Simulation summary

Within HSE06, CePtIn(10-10) in P-62m (13.0 Å thick film) is found to have an electronic density of states near the Fermi level (within about 0.2 eV) of 0.818 states/eV per atom. Within OFR2, Sc3Rh2 in P-3m1 is found to have an electronic density of states near the Fermi level (within about 0.2 eV) of 0.741 states/eV per atom. μ-phase Ta6Ni7(10-11) (12.3 Å thick film) was studied in r2SCAN, where its electronic density of states near the Fermi level (within about 0.2 eV) equals 0.980 states/eV per atom. The (11-20) surface of Sr2PdCuAs2 in P-6m2 (4.2 Å film) was studied in LDA (remark: doubtful), where its electronic density of states near the Fermi level (within about 0.2 eV) equals 0.831 states/eV per atom.